Calculated properties

r2SCAN+rVV10 predicts that a surface Si atom (bonded to 3 N, and to N of the adsorbate; 1.3 Å below the adsorbate-free surface's top heavy atom) beside intact adsorbed Ti(NMe2)4 on a-Si3N4 surface at coverages of 4.3 nm⁻² for NH2 and 4.3 nm⁻² for NH (θ = 0.86 nm⁻²) (remark: one small patch, and a learned potential made the glass; the surface is metastable, as it has a lower form; partly dissociated, with a bond stretched by over 18%; a bond of the surface opens) has a shortest Si–N bond of 1.71 angstrom, a longest Si–N bond of 1.75 angstrom and a Si(surface)-N(adsorbate) bond distance of 1.83 angstrom.